{"compound": "(Al + F)-doped rutile TiO2 (8-f.u. cell, 1 Ti replaced with Al, 1 O replaced with F)", "system": "most energetically favorable configuration examined, (101) film epitaxially constrained to the MoO2 lattice, symmetry P1, ideal rutile parent-cell axes", "method": "PBEsol on r²SCAN+rVV10 geometries", "remark": "not checked against measurements; for one orientation of the dopants", "mean Born effective charge of Al along a [e]": 3.47, "mean Born effective charge of Al along b [e]": 3.63, "mean Born effective charge of Al along c [e]": 3.85, "mean Born effective charge of Ti along a [e]": 4.97, "mean Born effective charge of Ti along b [e]": 5.30, "mean Born effective charge of Ti along c [e]": 6.78}
{"compound": "wurtzite gallium mononitride", "space_group": "P63mc", "system": "scandium–hydrogen complex (Sc_Ga–H_i), total magnetization (μB): 1 for q = 0, 0 for q = -1", "method": "hybrid DFT (HSE06)", "remark": "one charge is never the lowest (negative U); the pair isn't bound at some charges; from an extrapolated curve; such barriers missed their lab check, and real ones can be far lower", "classical capture barrier from the configuration-coordinate curves (hole capture at charge -1) [eV]": 0.40}
{"compound": "amorphous oxide with a metal composition of In:Ga:Zn = 4:2:3", "system": "O atom (bonded to 2 In, 1 Ga and 1 Zn; 3.48 Å from the defect) at interstitial H (charge +1; as a hydroxyl; nearest metals Ga at 2.3 Å, Zn at 2.4 Å, Ga at 2.8 Å, In at 3.1 Å and Zn at 3.2 Å)", "method": "DFT (r2SCAN)", "remark": "such values missed their lab check; a learned potential made the glass", "quadrupole coupling C_Q of ¹⁷O [MHz]": 2.67, "field-gradient asymmetry η": 0.68}
{"compound": "Ir (iridium)", "space_group": "Fm-3m", "system": "free-standing (100) slab, 0.77 nm thick,, 4 layers of atoms, upper face decorated with ordered chlorine adatoms (6.7 nm⁻²), J ∥ [011], T = 300 K", "method": "RPBE on rescaled r²SCAN geometries", "remark": "not checked against measurements", "ballistic conductance per width [G₀/nm]": 13.8, "ballistic conductance per cross-sectional area [×10¹⁵ S/m²]": 1.37, "ratio to the bulk's ballistic conductance per area": 0.688, "ratio to the bulk's conductivity (at the same constant relaxation time)": 0.394, "ratio to the clean film's ballistic conductance (along the same crystal direction)": 0.627}
{"compound": "a-SiC:H (42 at.% H, Si40C44H60)", "system": "reaction Si-C + HF → Si-F + H-C of one molecule with one Si-C bond, for the bond with the lowest-energy transition state found", "method": "r²SCAN on r²SCAN+rVV10 geometries", "remark": "barely checked against measurements; the glass is a bond-switching model; probably about 0.2 eV too low, to judge by coupled cluster on molecules", "activation barrier (from the molecule's lowest state beside the bond) [eV]": 0.93}
{"compound": "an adatom of O on free-standing monolayer MoS2 (2H) under 2% biaxial tension", "method": "rev-vdW-DF2", "remark": "not checked against measurements", "formation energy when neutral (from O2 gas) [eV]": -0.61}
{"compound": "free pair of neutral beryllium and calcium atoms", "system": "lowest electronic state found, head-on collision, vs. center-of-mass energy", "method": "scalar-relativistic r²SCAN", "remark": "not checked against measurements", "distance of closest approach (at 1000 eV) [Å]": 0.2794, "distance of closest approach (at 3000 eV) [Å]": 0.1558}
{"compound": "amorphous SiO2 with 4.1 OH per nm²", "system": "reaction O-H* + SiMe3(OMe) → O-SiMe3* + MeOH (SiMe3(OMe) = methoxytrimethylsilane), 1.45 nm² cell, gas at 10 Pa", "method": "transition-state theory on ωB97M-V//r²SCAN+rVV10", "remark": "r2SCAN+rVV10 missed its lab check on sticking probabilities; one patch of a glass that a learned potential made; the slab has a lower form", "Arrhenius activation energy of the reaction from the adsorbed state (250 °C) [eV]": 1.49, "log10 of the rate constant of the reaction from the adsorbed state in s⁻¹ (250 °C)": -2.9, "log10 of the reverse rate constant in s⁻¹ (250 °C)": -1.4, "log10 of the reaction probability per collision (250 °C)": -11.6}
{"compound": "CaF2 (calcium difluoride)", "space_group": "Fm-3m", "system": "fluorite structure", "method": "DFT (r2SCAN)", "Bader charge of F (on the site beside 4 Ca and 6 F) [e]": -0.84, "Bader charge of Ca (on the site beside 8 F) [e]": 1.69}
{"compound": "amorphous InGaZnO4 with a low mass density of 5.53 g cm⁻³", "system": "O atom (bonded to 1 In and 2 Zn; 1.88 Å from the defect) at interstitial H (charge -1; as a hydroxyl; nearest metals Zn at 2.3 Å, In at 2.5 Å, In at 2.6 Å, In at 3.0 Å and Ga at 3.5 Å)", "method": "DFT (r2SCAN)", "remark": "not checked against measurements; a learned potential made the glass; metals trap two of the electrons, and in HSE06 such forms are almost never as stable as charge +1; includes a lasting rearrangement of the glass; without the cell's charged background, about 0.2 eV higher per unit of positive charge; with the core hole its sign may differ", "initial-state O 1s binding-energy shift (relative to its element's mean in the defect-free film) [eV]": -0.47, "initial-state O 1s binding-energy shift (relative to the same atom without the defect) [eV]": -0.08}
{"compound": "Ta (elemental tantalum)", "space_group": "Im-3m", "system": "aluminum substitutional", "method": "DFT-PBEsol", "remark": "this method missed its lab check", "isotropic principal value of the elastic dipole (positive if it expands the crystal) [eV]": -2.3}
{"compound": "diamond cubic elemental silicon", "system": "zinc–copper complex (Zn_Si–Cu_i), most stable geometry for each charge state", "method": "DFT (r2SCAN)", "lowest principal value of the elastic dipole (positive if it expands the crystal) (charge -1, Fermi level at the valence band top) [eV]": 2.6, "middle principal value of the elastic dipole (positive if it expands the crystal) (charge -1, Fermi level at the valence band top) [eV]": 2.6, "highest principal value of the elastic dipole (positive if it expands the crystal) (charge -1, Fermi level at the valence band top) [eV]": 5.3}
{"compound": "m-zirconium(IV) oxide", "system": "chlorine–vacancy complex (Cl_O–Va_Zr), charge -3, on the O site with 3 Zr at 2.05 to 2.16 Å, atom: O with 2 Zr at 1.92 to 2.00 Å, 2.2 Å from the defect", "method": "r²SCAN ΔSCF", "remark": "such values missed their lab check", "core-level O 1s binding-energy shift (relative to the same site in the perfect crystal) [eV]": -1.31, "core-level O 1s binding-energy shift (relative to the mean over O's sites in the perfect crystal) [eV]": -1.53, "initial-state part of the O 1s shift (relative to the same site in the perfect crystal) [eV]": -1.19, "final-state (screening) part of the O 1s shift (relative to the same site in the perfect crystal) [eV]": -0.12}
{"compound": "TaN", "space_group": "P-6m2", "system": "C trapped at a vacancy of Ta, C next to 1 N, host N displaced off the lattice sites, including the vacancy's formation, C taken from diamond, removed Ta referred to the pure element", "method": "r²SCAN+rVV10 on rescaled r²SCAN geometries", "remark": "not checked against measurements", "solution energy (without zero-point energy) [eV]": 6.85}
{"compound": "gaseous VH3⁻", "system": "quartet, anion of: vanadium trihydride", "method": "ωB97X-D3(BJ)", "zero-point energy [eV]": 0.339}
{"compound": "bare α-Al2O3 (0001) substrate", "system": "Cl atom (bonded to Si; one of 4 alike) of intact adsorbed Si2Cl6, coverage = 0.73/nm2", "method": "PBEsol ΔSCF on r²SCAN+rVV10 geometries", "remark": "not checked against measurements; at best metastable, as a reacted form is lower", "core-level Cl 2p3/2 binding-energy shift (relative to Cl bonded to Si in gaseous Si2Cl6) [eV]": -0.26}